Calculated properties

crystal	space group	system	method	result
Cd3ZnS2Se2	Cmm2	Sb substituting for Se, 1 in 8	r2SCAN	lattice parameter a 8.196 Å; b lattice parameter 8.433 Å; lattice constant c 5.968 Å; average of the 4 shortest interatomic distances from the doping site 2.722 Å; relative change in mean atomic volume 1.323 %
CsRb2Ag3Bi2	R-3m	-	PBEsol	hole effective mass (harmonic mean over directions) 0.518 m₀; Hill shear modulus 9.29 GPa; Hill-averaged Young's modulus 23.82 GPa; elastic tensor component C11 30.11 GPa; elastic tensor component C12 11.79 GPa; elastic tensor component C13 12.07 GPa